Simulation summary

[HSE06 on r2SCAN geometries] InAlP2 (P-4m2) with C on 12.5% of the Al sites (1.4×10²¹ cm⁻³), ordered alloy, periodic array of neutral dopants, at the undoped r2SCAN lattice, site symmetry m, no spin-orbit coupling (remark: not checked against measurements; another form is close in energy, and other methods may prefer it; the valence band edge is ill-defined): computed mean energy of the minority-spin C p level in the gap (above the valence band edge) = 1.82 eV, computed bottom of the minority-spin C p level in the gap (above the valence band edge) = 1.77 eV, computed top of the minority-spin C p level in the gap (above the valence band edge) = 1.83 eV, filling of the minority-spin C p level in the gap = 0.0 %, share on C of the minority-spin C p level in the gap = 31 %
[r²SCAN] P-4m2 phase of InAlP₂ with carbon substituted for 6.25% of its indium atoms (6.8×10²⁰ dopants per cm³), ordered alloy, neutral dopant supercell, cell not relaxed after doping (undoped r2SCAN lattice), m site, no spin-orbit (remark: not checked against measurements; another form is close in energy, and other methods may prefer it): computed mean energy of the minority-spin C p level in the gap (above the valence band edge) = 1.46 eV, computed bottom of the minority-spin C p level in the gap (above the valence band edge) = 1.39 eV, computed top of the minority-spin C p level in the gap (above the valence band edge) = 1.52 eV, filling of the minority-spin C p level in the gap = 0.0 %, share on C of the minority-spin C p level in the gap = 33 %